* bare Mo(110), reaction Ta(NtBu)(NMe2)3 → Ta(NtBu)(NMe2)2* + NMe2* (Ta(NtBu)(NMe2)3 = (tert-butylimido)tris(dimethylamido)tantalum), 1.12 nm² cell, gas at 10 Pa: transition-state theory on r2SCAN+rVV10 (remark: this method missed its lab check on sticking probabilities) log₁₀ of the Arrhenius prefactor for the surface reaction starting from the adsorbed state, in s⁻¹, at 250 °C 13.3, base-10 logarithm of the unimolecular rate constant from the adsorbed state in s⁻¹ at 250 °C 11.2
* a-Al2O3 with a surface OH coverage of 7.2 per nm², reaction O-H* + Mo(MeCp)(CO)2(NO) → O-Mo(CO)2(NO)* + MeCpH (Mo(MeCp)(CO)2(NO) = dicarbonyl(methylcyclopentadienyl)(nitrosyl)molybdenum) at a full inhibitor layer of aniline (bound by aniline + OH* → C6H6N* + H2O; 4.5 per nm²), less one molecule per cell,, 1.11 nm² cell, gas at 10 Pa: transition-state theory on r2SCAN+rVV10 (remark: not checked against measurements; from a constrained structure, not a true saddle; one patch of a glass that a learned potential made; the slab has a lower form; with estimated vibrations) log₁₀ of the Arrhenius prefactor for the surface reaction starting from the adsorbed state, in s⁻¹, at 250 °C 11.7, base-10 logarithm of the unimolecular rate constant from the adsorbed state in s⁻¹ at 250 °C -33.5
* bare Cu(111) slab, reaction RuO4 → RuO3* + O* at a full inhibitor layer of 1,2,4-triazole (bound by triazole → C2H2N3* + ½ H2; 5.4 per nm²), 1.48 nm² cell, gas at 10 Pa: transition-state theory on r2SCAN+rVV10 (remark: not checked against measurements; from a constrained structure, not a true saddle; the inhibitors move aside, over an unknown barrier; the rate leaves out the wait in a deeper state, so may be far too fast; the top may be a constrained point on the way into the layer; with estimated vibrations) log₁₀ of the Arrhenius prefactor for the surface reaction starting from the adsorbed state, in s⁻¹, at 250 °C 12.1, base-10 logarithm of the unimolecular rate constant from the adsorbed state in s⁻¹ at 250 °C 9.6
* bare Ru(0001) slab, reaction HfCl4 → HfCl3* + Cl* at a full inhibitor layer of HCOOH (bound by HCOOH → CHO2* + ½ H2; 7.6 per nm²), less one molecule per cell,, 1.57 nm² cell, gas at 10 Pa: transition-state theory on r2SCAN+rVV10 (remark: not checked against measurements; a lower path may exist; from a constrained structure, not a true saddle; the inhibitors move aside, over an unknown barrier; the top may be a constrained point on the way into the layer; with estimated vibrations) log₁₀ of the Arrhenius prefactor for the surface reaction starting from the adsorbed state, in s⁻¹, at 250 °C 13.5, base-10 logarithm of the unimolecular rate constant from the adsorbed state in s⁻¹ at 250 °C -6.4
* bare C54-TiSi2(001), reaction MoCl5 → MoCl4* + Cl* at a full inhibitor layer of aniline (bound by aniline → C6H6N* + H*; 4.5 per nm²), 1.57 nm² cell, gas at 10 Pa: transition-state theory on r2SCAN+rVV10 (remark: not checked against measurements; from a constrained structure, not a true saddle; other bonds change too; the adsorbed precursor is ionized, so this holds only at about one per cell; the inhibitors move aside, over an unknown barrier; the slab has a lower form; the top may be a constrained point on the way into the layer; with estimated vibrations) log₁₀ of the Arrhenius prefactor for the surface reaction starting from the adsorbed state, in s⁻¹, at 400 °C 12.6, base-10 logarithm of the unimolecular rate constant from the adsorbed state in s⁻¹ at 400 °C -5.6
* a-Ta2O5 with chemisorbed Ru(CO)3(tmm·H) (OH: 4.7 nm⁻², bound through O, formed from Ru(tmm)(CO)3 + O-H*), reaction Ru(CO)3(tmm·H)* + H2 → RuH(CO)3* + tmm·H2, 1.27 nm² cell, gas at 10 Pa: transition-state theory on r2SCAN+rVV10 (remark: not checked against measurements; one patch of a glass that a learned potential made; the slab has a lower form; with estimated vibrations) log₁₀ of the Arrhenius prefactor for the surface reaction starting from the adsorbed state, in s⁻¹, at 250 °C 10.3, base-10 logarithm of the unimolecular rate constant from the adsorbed state in s⁻¹ at 250 °C -2.4
* methylated a-SiO2 (SiOCH model) with 2.8 Si-CH3 and 1.4 OH per nm², reaction nPrCOOH → C4H7O2* + H* (by O-H scission, opening one of the surface's Si-O bonds; nPrCOOH = butanoic acid), 1.45 nm² cell, gas at 10 Pa: transition-state theory on r2SCAN+rVV10 (remark: this method missed its lab check on sticking probabilities; one patch of a glass that a learned potential made; the slab may have a lower form; with estimated vibrations) log₁₀ of the Arrhenius prefactor for the surface reaction starting from the adsorbed state, in s⁻¹, at 250 °C 12.1, base-10 logarithm of the unimolecular rate constant from the adsorbed state in s⁻¹ at 250 °C -3.2
* clean TiN(100) surface, reaction Mo(PhEt)2 → C16H19Mo* + H* (by C-H scission, on the surface's metal atoms; Mo(PhEt)2 = bis(ethylbenzene)molybdenum) at a full inhibitor layer of butanethiol (bound by BuSH → C4H9S* + ½ H2; 5.6 per nm²), less one molecule per cell,, 1.78 nm² cell, gas at 10 Pa: transition-state theory on r2SCAN+rVV10 (remark: not checked against measurements; a structure isn't fully relaxed; from a constrained structure, not a true saddle; its electronic state is in doubt; the reference layer relaxed to a lower form; with estimated vibrations) log₁₀ of the Arrhenius prefactor for the surface reaction starting from the adsorbed state, in s⁻¹, at 250 °C 12.8, base-10 logarithm of the unimolecular rate constant from the adsorbed state in s⁻¹ at 250 °C -19.7